Formula & Space group & Theory & Hill-averaged shear modulus G$_H$ [GPa] & Modulus of elasticity (Hill average) [GPa] & Single-crystal elastic constant C11 [GPa] & Single-crystal elastic constant C12 [GPa] & Single-crystal elastic constant C13 [GPa] & Single-crystal elastic constant C33 [GPa] \\
\hline
Ti$_3$MoN$_4$ & R$\bar{3}$m, no. 166 & MACE-MPA-0 (machine-learned potential) & 125.4 & 323.5 & 430.5 & 163.7 & 196.8 & 336.6 \\
Hf$_4$SnS$_3$Se$_7$ & P3m1, no. 156 & PET-MAD-S 1.6+D3(BJ) (machine-learned potential) & 21.70 & 54.21 & 121.5 & 27.80 & 10.91 & 37.58 \\